DFT results

At the ωB97M-V//r2SCAN+rVV10 level, the reaction Hf(NMe2)4 → HfC8H24N4(H)* (in which the surface's O-H bond parts, with what it took from the surface in brackets; Hf(NMe2)4 = tetrakis(dimethylamido)hafnium) at a full inhibitor layer of methanethiol (bound by MeSH + OH* → CH3S* + H2O; 3.3 per nm²) on amorphous HfO2 surface bearing 6.7 OH groups per nm² (1.19 nm² of surface per supercell) (remark: not checked against measurements; from a constrained structure, not a true saddle; one patch of a glass that a learned potential made) shows a transition-state energy referenced to the reactants at infinite separation of -1.32 eV and an ETS(inhibited) − ETS(uninhibited), each at its best site of 1.32 eV.

According to transition-state theory on rev-vdW-DF2//r2SCAN+rVV10, the reaction O-H* + Mo(cht)(CO)3 → O-Mo(CO)3(cht·H)* (Mo(cht)(CO)3 = tricarbonyl(cycloheptatriene)molybdenum) at a full inhibitor layer of (dimethylamino)trimethylsilane (bound by SiMe3(NMe2) + H* → SiC3H9* + C2H7N; 2.8 per nm²) on amorphous SiO2 surface bearing 4.1 OH groups per nm² (1.45 nm² supercell, gas pressure 10 Pa) (remark: not checked against measurements; an upper limit; from a constrained structure, not a true saddle; one patch of a glass that a learned potential made; the final products' energy is unknown; the slab has a lower form; the true top may be higher; with estimated vibrations) has a lg(r_net / s⁻¹) per site, competing pathways excluded, T = 150 °C of -22.6, a lg(r_net / s⁻¹) per site, competing pathways excluded, T = 250 °C of -18.6 and a lg(r_net / s⁻¹) per site, competing pathways excluded, T = 350 °C of -15.8.

According to HSE, nitrogen on oxygen's site with extra fluorine near the interface of amorphous SiO2 on amorphous InGaZnO4, model 2 (6.4 Å into the a-InGaZnO4 from interface 1) (remark: one site in one model; the glass itself may hold the carrier; includes a wider rearrangement of the stack; an unsure charge correction; its depth differs with its charge; this method missed its lab check) has a thermodynamic transition level ε(+3/-2) relative to the valence band maximum of amorphous InGaZnO4 of 1.66 eV.

According to HSE, substitutional nitrogen in cubic C [Fd-3m] (charge 0, spin 1/2, about C3v symmetry, nucleus: C with 4 C at 1.48 to 1.54 Å, 1.48 Å from the atom with the most spin, mean of 3 alike) has an isotropic HFCC for ¹³C of -25.4 MHz, a ¹³C anisotropic hyperfine parameter b (A∥ = a + 2b) of 0.93 MHz, a N↑ − N↓ in the atom's Voronoi cell of -0.004 electrons, a site-projected net spin of s character (PAW sphere) of -0.004 electrons and a net p-electron spin within the atom's projector augmented-wave sphere of -0.017 electrons.